Calculated properties

Calculations on 1T-PtS2 ((10-10)-plane biaxial strain: +3%) with r2SCAN+D3(BJ) yield a CBM effective mass of 0.32 mₑ.